Calculated properties

[DFT (PBEsol)] GaAlPSb [R3m], Mg substituting for Al, 1 in 7: energy of substitution = 0.46 eV
[DFT (PBE)] Ta2S5 [Pmmn, #59], W on the Ta site (WTa), 1/8 substitution (remark: doubtful: it includes the strain energy of another functional's geometry): energy of substitution = 1.71 eV
[LAK] ordered Li3Cd0.5Zn0.5 [R-3m, #166], Cu on the Li site (CuLi) (next to 1 Cd, 10 Li and 3 Zn), 1/24 substitution (remark: doubtful: it includes the strain energy of another functional's geometry): energy of substitution = 0.11 eV
[r2SCAN meta-GGA] SnZrBa2O6 [P4/mmm, #123], Bi on the Zr site (BiZr), 1/4 substitution: energy of substitution = 9.03 eV
[optB88-vdW] layered NbLiO2, F on the O site (FO), 1/16 substitution (remark: doubtful: it includes the strain energy of another functional's geometry): energy of substitution = 1.88 eV
[DFT (PBE)] Nb2TaTiC2 [P3m1, #156], vanadium on the Ta site, 1/4 substitution (remark: doubtful: it includes the strain energy of another functional's geometry): energy of substitution = 0.45 eV
[PET-OMat-S (machine-learned potential)] Al4Li9 [P-1, #2], Si on the Al site (SiAl) (site 2 of 2), 1/8 substitution: energy of substitution = -0.29 eV
[rev-vdW-DF2] ordered W0.5Mo0.5Se2 [Pmma, #51], I on the Se site (ISe) (next to 2 Mo and 1 W), 1/16 substitution (remark: doubtful: it includes the strain energy of another functional's geometry): energy of substitution = 1.65 eV
[DFT (PBEsol)] HfZrO4 [Pc], La substituting for Zr, 1 in 4: energy of substitution = 3.47 eV
[PET-OMat-S (machine-learned potential)] AgSbSeTe [P3m1, #156], I on the Se site (ISe), doped at 1 in 9, biaxially strained by -2% in the (0001) plane: energy of substitution = 0.15 eV
[DFT (PBEsol)] Ga3PAsSb [P3m1, #156], Se on the Sb site (SeSb), 1/4 substitution (remark: doubtful): energy of substitution = -0.51 eV
[rev-vdW-DF2] TiTaC2 [R-3m], Nb substituting for Ta, 1 in 7 (remark: doubtful: it includes the strain energy of another functional's geometry): energy of substitution = 0.34 eV
[SevenNet-l3i5 (machine-learned potential)] Hf3TaC4 [R-3m], B substituting for C (next to 6 Hf), 1 in 16: energy of substitution = 0.90 eV
[AM05] TaMo2WN4 [P-6m2, #187], Sn on the Mo site (SnMo), 1/8 substitution (remark: doubtful: it includes the strain energy of another functional's geometry): energy of substitution = 3.82 eV
[rVV10] RuAl2 [I4/mmm], Ag substituting for Ru, under -0.5% of biaxial strain in the (001) plane, 1 in 9 (remark: doubtful: it includes the strain energy of another functional's geometry): energy of substitution = 2.81 eV
[DFT (PBEsol)] ZnCdMgO3 [P3m1, #156], Cu on the Mg site (CuMg), doped at 1 in 4, biaxially strained by -1% in the (0001) plane: energy of substitution = 4.88 eV
[DFT (PBEsol)] cubic perovskite CdCsF3 [Pm-3m, #221], In on the Cd site (InCd), 1/7 substitution: energy of substitution = 0.17 eV
[rev-vdW-DF2] α-Si3N4, C on the N site (CN) (site 4 of 4), 1/16 substitution (remark: doubtful: it includes the strain energy of another functional's geometry): energy of substitution = 3.96 eV
[DFT (PBE)] PtSn2S4Se2 [P3m1, #156], As on the Se site (AsSe) (next to 3 Pt), 1/8 substitution (remark: doubtful: it includes the strain energy of another functional's geometry): energy of substitution = 0.76 eV
[SCAN] α-HgS, As on the S site (AsS), 1/12 substitution (remark: doubtful: it includes the strain energy of another functional's geometry): energy of substitution = 1.24 eV
[r2SCAN meta-GGA] Ti3CN2 [P-3m1, #164], Hf on the Ti site (HfTi) (next to 6 N), 1/12 substitution (remark: doubtful): energy of substitution = -0.02 eV
[DFT (PBE)] InAuSb2 [R3m], Mg substituting for In, 1 in 7: energy of substitution = 0.21 eV
[DFT (PBEsol)] delta′-Ti2N, O on the N site (ON), 1/10 substitution: energy of substitution = -1.41 eV
[DFT (PBEsol)] Li4RhH4 [I4/m], Ni substituting for Rh, 1 in 4: energy of substitution = 0.98 eV